| formula | symmetry | method | result |
|---|---|---|---|
| tetragonal CoPd2Cu | P4/mmm, no. 123 | r2SCAN | volume 13 Å³ per atom |
| tetragonal TiTaFeRu | P4mm, no. 99 | r2SCAN | interband ε2 (0.5 eV) 45; interband ε2 (0.75 eV) 25; interband ε2 (1 eV) 26; interband ε2 (1.25 eV) 24; interband ε2 (1.5 eV) 27; interband ε2 (2 eV) 30 |
| YPd4Au8 | I4/mmm | r2SCAN | mean interband ε2 from 800 to 2500 nm 36 |
| monoclinic KCrSnTe3 | P21/m, no. 11 | r2SCAN+rVV10 | energy above hull 29 meV/atom; cohesive energy 3.21 eV/atom; density 5.07 g/cm³; formation energy with spin-orbit coupling -0.598 eV/atom |
| cubic V6IrSi | Pm-3, no. 200 | r2SCAN | absorption of a small sphere in water (400 to 700 nm) 10 μm²/μm³; absorption of a small sphere in water (700 to 1350 nm) 2.6 μm²/μm³ |
| monoclinic Ba6Si2HBr3 | C2/m, no. 12 | r2SCAN+SOC | valence spin splitting 0.00 meV; valence spin splitting coefficient α 0.00 eV Å; conduction spin splitting 0.00 meV; conduction spin splitting coefficient α 0.00 eV Å |
| tetragonal LaAg2GaGe | P4/nmm, no. 129 | r2SCAN | unscreened plasma energy of free electrons 4.66 eV; least unscreened plasma energy over polarisations 4.03 eV; lowest plasmon 12.20 eV; plasmonic quality −ε1/ε2 at 633 nm 0.09; sunlight absorbed by an opaque piece 41 %; daylight through a 10 nm film 31 % |
| orthorhombic CsSb(SO4)2 | P212121, no. 19 | r2SCAN | bulk over shear modulus 1.77; longitudinal sound speed 3.17 km/s; transverse sound speed 1.80 km/s; mean sound speed 2.00 km/s; Debye temperature 237 K; minimum lattice thermal conductivity 0.60 W/(m K) |